At the B3PW91 level, monoclinic H2LuO2ScSe2 (Pm) (remark: doubtful: it includes the strain energy of another functional's geometry) shows an energy relative to the composition-weighted average of LuHOSe and ScHOSe in their P21/m forms of 7.012 meV/atom.